When Mo4GaSe8 (space group F-43m) (+2.4% biaxial strain in the (110) plane) is calculated with DFT (PBEsol), the calculated density is 6.769 g/cm³, the average nearest-neighbor distance is 2.448 angstrom, the shortest center-to-vertex distance in the Mo coordination polyhedron is 2.449 angstrom, the maximum first-shell Mo–neighbour separation r$_{max}$ is 2.966 angstrom and the strain perpendicular to the (110) plane is -1.983 %.